DFT results

| Formula | Case | Method | Remark | Breaking Rh-Cl bond distance at the TS [angstrom] | Magnitude of the imaginary vibrational wavenumber at the saddle point, slab kept rigid [cm^-1] | net Bader charge of the adsorbate at the transition state [e] | Change in forward activation energy on including zero-point energy [eV] |
|---|---|---|---|---|---|---|---|
| the reaction RhCl3* → RhCl2* + Cl* on Rh(111) precovered with 9.9 O per nm² | 1.01 nm² cell | rev-vdW-DF2 | the layer rearranges into a higher form than its reference, and a lower one may exist; the search may have missed a lower arrangement of the layer | 2.81 | 70 | -0.19 | -0.03 |
| reaction RhCl3* → RhCl2* + Cl* on Si-terminated MnP-type RhSi(011) (axes b < a < c) precovered with 7.6 Cl per nm² | 1.58 nm² surface supercell | rev-vdW-DF2 | the layer rearranges into a higher form than its reference, and a lower one may exist | 2.90 | 86 | -1.48 | -0.01 |